Calculated properties

An ordered alloy formed by replacing 1 out of every 16 Ge atoms with Bi in Ge (germanium) in No. 227 (neutral Ge15Bi cell of symmetry F-43m, in tension along [111], other stresses relaxed) was studied in DFT (r2SCAN) (remark: not checked against measurements; the structure may change to another form before the highest stress; earlier instabilities weren't tested), where its ideal tensile strength (first peak of the true stress) equals 11.2 GPa, its engineering tensile strain at the peak stress equals 17.5 % and its change in the ideal tensile strength from the pure host's equals -22.9 %.
Within r²SCAN+rVV10, rock salt Al0.67Sc0.33N with C on 4.17% of the anion sites and O on 4.17% of the anion sites (stress-free, one quasi-random Al32Sc16C2N44O2 cell) is found to have an effective coordination number of Al of 5.8, a mean bond length of Al of 2.064 Å, an effective coordination number of Sc of 5.9, a mean bond length of Sc of 2.167 Å, an effective coordination number of N of 5.8 and a mean bond length of N of 2.094 Å.
Within rev-vdW-DF2, Al(C2H5)F2 adsorbed on Al-terminated D023-ZrAl3(110) is found to have a zero-point energy change on adsorption of 0 eV, a net Bader charge on the adsorbate of -1.05 e, a work function change on adsorption (one adsorbate per 1.47 nm²) of 0.12 eV and a highest harmonic wavenumber of the adsorbate of 2961 cm-1.
An ordered monolayer of the alkyne C10H18 (R-C≡CH → RCC* + ½ H2, R = octyl) on bare Rh(111) (5.36 molecules per nm², 1 per cell) was studied in optB88-vdW on rev-vdW-DF2 geometries (remark: not checked against measurements; noisy by about 0.05 eV), where its work function of the uncoated surface equals 5.46 eV.
Within hybrid DFT (HSE06), a P antisite on the In site in zinc-blende indium monophosphide in No. 216 (charge +1, spin 1/2, about C3v symmetry, nucleus: In with 4 P at 2.56 Å, 6.46 Å from the atom with the most spin, mean of 3 alike) (remark: its structure isn't quite that of the measured centre; the isotropic part lacks core polarization) is found to have a principal ¹¹⁵In hyperfine value (smallest in size) of 39.5 MHz, a principal ¹¹⁵In hyperfine value (middle in size) of 39.8 MHz and a principal ¹¹⁵In hyperfine value (largest in size) of 46.8 MHz.
P42/nmc tetragonal HfO2, Ba on 6.25% of cation sites, compensating O vacancies on 3.12% of O sites (clamped to the polar phase's (111) plane at 0% biaxial strain, in its own lowest orientation, one quasi-random Hf30Ba2O62 cell) was studied in r²SCAN+rVV10 (remark: this method missed its lab check; the tetragonal cell is distorted, and is tetragonal only on average), where its energy relative to the polar Pca21 film equals 8.4 meV per formula unit.
Sn substituting for Ga adjacent to a missing Ga atom in zinc-blende gallium monoarsenide in No. 216 (charge -1, spin 1/2, about C1 symmetry, nucleus: Ga with 4 As at 2.45 to 2.48 Å, 2.45 Å from the atom with the most spin) was studied in PBEsol on HSE06 geometries (remark: probably depends on the cell's size; sensitive to the k-mesh), where its net spin on the atom (in its Voronoi cell) equals 0.011 electrons.
Within HSE06 ΔSCF on r²SCAN+rVV10 geometries, a Cl atom (bonded to Ge, and to Hf of the surface) of intact adsorbed GeCl4 on amorphous HfO2 bearing 6.7 OH groups per square nanometer (coverage 0.84 per nm²) (remark: not checked against measurements; one small patch, and a learned potential made the glass; at best metastable, as a reacted form is lower) is found to have a core-level Cl 2p3/2 binding-energy shift (relative to Cl bonded to Ge in gaseous GeCl4) of -3.42 eV.
Within harmonic transition-state theory on rev-vdW-DF2, the reaction Mo((CH3)3CN)(N(CH3)2)* → Mo((CH3)3CN)* + N(CH3)2* on Mo/Si-terminated tetragonal MoSi2(110) (remark: this method missed its lab check on barriers) is found to have a log10 of the forward rate constant in s⁻¹ (200 °C) of -2.8, a log10 of the forward rate constant in s⁻¹ (300 °C) of -0.1, a log10 of the forward rate constant in s⁻¹ (400 °C) of 1.8 and a log10 of the backward rate constant in s⁻¹ (300 °C, per site at unit coverages) of 8.6.
Within r²SCAN+rVV10 with HSE06 band edges, H substituting for Te in Bi3SbTe6 in No. 166 (an ordered alloy, on the 6c site with 3 Bi neighbours at a mean 3.07 Å, with the pure elements as reservoirs) (remark: not checked against measurements) is found to have a formation energy with Fermi level in mid gap of 1.90 eV and a most stable charge with Fermi level in mid gap of 1 e.
Within r²SCAN ΔSCF on r²SCAN+rVV10 geometries, a B atom (in BCl2; bonded to 2 Cl, and to 2 Al of the surface) of the adsorbed product of the step BCl3 → BCl2* + Cl* on adsorbate-free Al(111) (coverage 0.91 per nm²) (remark: its lab check passed, but had no case like this; the product may have lower forms) is found to have a core-level B 1s binding energy (from the Fermi level, calibrated to one measured line) of 189.50 eV.
V_O near the HfO2/Si(001) interface (1.1 Å into the amorphous HfO2 from interface 1, the upper (001) face of Si against HfO2, total charge 0, reaction: the O vacancy + H2 → 2 H on its cations) was studied in hybrid DFT (HSE06) (remark: one path at one site in one model; the bonds that change differ from those named; an end point may not be fully relaxed; more than one step, with one saddle converged; the reactants have a lower arrangement; not checked against measurements), where its forward barrier equals 0.61 eV.
An O atom (neighbours Ga at 1.81 Å (which has 4 O), Ga at 1.91 Å (5 O), Zn at 1.99 Å (4 O)) in amorphous Ga-Zn-O with Ga:Zn = 2:1 (defect-free, quenched sample 4, 1 eV broadening, energy scale calibrated to ZnO's measured peak) was studied in r²SCAN with a full core hole (remark: not checked against measurements; a learned potential made the glass), where its peak cross-section of the O K-edge absorption (1st of 4 peaks) equals 1.06 Mb, its peak cross-section of the O K-edge absorption (2nd of 4 peaks) equals 1.02 Mb, its peak cross-section of the O K-edge absorption (3rd of 4 peaks) equals 0.77 Mb and its peak cross-section of the O K-edge absorption (4th of 4 peaks) equals 0.59 Mb.
Within r²SCAN+rVV10, a chlorine adatom on copper (110) (remark: not checked against measurements) is found to have an adsorption energy from the free atom (negative if bound) of -3.772 eV.
Within B3LYP-D4/C-PCM, the cleavage of the Si-N bond in SiF3-NHSiF3 (a Si3N4 model cluster) by aqueous F⁻ (3 further explicit waters, etchant at 1 mol/L, associative path) (remark: this method missed its lab check; ωB97M-V's Si-N barriers are far below those from measured etch rates) is found to have a Gibbs energy rise at 25 °C (between the two points that set ωB97M-V's barrier) of 50.1 kJ/mol.
The etch step (*N)2(*NH)Si(NH2) + HCl(g) → (*N)2(*NH)SiCl + NH3(g) (HCl replacing NH2) on NH2/NH-terminated β-Si3N4(0001) (6.0 and 6.0 nm⁻², respectively) (1.50 nm² cell) was studied in rev-vdW-DF2//r²SCAN+rVV10 (remark: r2SCAN+rVV10 missed its lab check on barriers; a higher saddle may lie on the way; the saddle covers only a later part of the step; the saddle covers only part of the step), where its reverse barrier (from the adsorbed products) equals 1.48 eV.